{"compound": "tetragonal AlMg", "space_group": "P4/mmm", "method": "r²SCAN", "permittivity at 633 nm (ε1)": -35, "permittivity at 633 nm (ε2)": 42}
{"compound": "hexagonal Hf6In2Pt", "space_group": "P-62m", "method": "r²SCAN", "permittivity at 633 nm (ε1)": 4.2, "permittivity at 633 nm (ε2)": 20}
{"compound": "tetragonal B2Co5SiZn2", "space_group": "P4/mbm", "method": "r²SCAN", "permittivity at 633 nm (ε1)": -1.6, "permittivity at 633 nm (ε2)": 17}
{"compound": "BaSrAu2Bi2", "space_group": "P-3m1", "method": "r2SCAN+rVV10", "permittivity at 633 nm (ε1)": 17, "permittivity at 633 nm (ε2)": 23}
{"compound": "Ba2Pd8P", "space_group": "Amm2", "method": "r²SCAN", "permittivity at 633 nm (ε1)": 0.25, "permittivity at 633 nm (ε2)": 19}
{"compound": "tetragonal As3PSn4", "space_group": "P4/mmm", "method": "r²SCAN", "permittivity at 633 nm (ε1)": -8.8, "permittivity at 633 nm (ε2)": 54}
{"compound": "BaMgSn6", "space_group": "P4/mmm", "method": "r²SCAN", "permittivity at 633 nm (ε1)": -3.3, "permittivity at 633 nm (ε2)": 20}
{"compound": "orthorhombic Hf6In5Zn", "space_group": "Cmmm", "method": "r²SCAN", "permittivity at 633 nm (ε1)": 3.7, "permittivity at 633 nm (ε2)": 16}
{"compound": "tetragonal As2CaNi", "space_group": "I4/mmm", "method": "r²SCAN", "permittivity at 633 nm (ε1)": -9.2, "permittivity at 633 nm (ε2)": 9.7}
{"compound": "TaRhIrCu", "space_group": "F-43m", "method": "r²SCAN", "permittivity at 633 nm (ε1)": 8.7, "permittivity at 633 nm (ε2)": 20}
{"compound": "monoclinic Al9Cu3Mg", "space_group": "C2/m", "method": "r²SCAN", "permittivity at 633 nm (ε1)": -32, "permittivity at 633 nm (ε2)": 34}
{"compound": "tetragonal Au4Ca5Ge", "space_group": "P4/mmm", "method": "r²SCAN", "permittivity at 633 nm (ε1)": -8.4, "permittivity at 633 nm (ε2)": 4.1}